compound; space group; functional; remark; result
ZnSnAsP; Cc; r²SCAN; -; "maximum phonon frequency 344 cm-1; frequency of the highest longitudinal optical (LO) mode at the Γ point 344 cm-1; ⟨ω_ph⟩ 188 cm-1; Debye temperature θ_D from the average phonon frequency 361 K; width of the widest forbidden frequency range between phonon bands 66 cm-1; zero-point energy 35.0 meV atom⁻¹"
Nb2NiS4Se2; C2/m; r²SCAN+rVV10; "has imaginary modes; may be too low, without LO-TO splitting"; maximum phonon frequency 401 cm-1
RbAgSe4; P212121; r²SCAN+rVV10; -; "maximum phonon frequency 253 cm-1; frequency of the highest longitudinal optical (LO) mode at the Γ point 250 cm-1; ⟨ω_ph⟩ 113 cm-1; Debye temperature θ_D from the average phonon frequency 217 K; width of the widest forbidden frequency range between phonon bands 52 cm-1; zero-point energy 21.0 meV atom⁻¹"
Bi4GeTe6S; P-3m1; r²SCAN+rVV10; -; "maximum phonon frequency 225 cm-1; frequency of the highest longitudinal optical (LO) mode at the Γ point 225 cm-1; ⟨ω_ph⟩ 91 cm-1; Debye temperature θ_D from the average phonon frequency 175 K; width of the widest forbidden frequency range between phonon bands 0 cm-1; zero-point energy 17.0 meV atom⁻¹"